1. the second transition state in the aqueous oxidation of the Si-Si bond of Si(OH)3-SiH3 (a cluster model of silicon) by HO2⁻, 2 further explicit waters, etchant at 1 mol/L, multistep oxidation; at this point: Si-O forms, Si-Si breaks, O-O breaks and H transfer: ωB97M-V/SMD//B3LYP-D4 Si-Si Wiberg bond order (bond to the leaving group) 0.60, intrinsic atomic orbital charge on the central Si 1.65 e, intrinsic atomic orbital charge on the leaving Si 0.24 e
2. aqueous conversion of [ZnCl2(H2O)2] (tetrahedral, singlet) to [ZnCl2(H2O)3] (trigonal bipyramidal, singlet), equation balanced using liquid H2O: LC-ωPBE-D3(BJ)/SMD//B3LYP-D4 with no outer waters (remark: not checked against measurements) standard Gibbs energy change at 25 °C 8.9 kJ/mol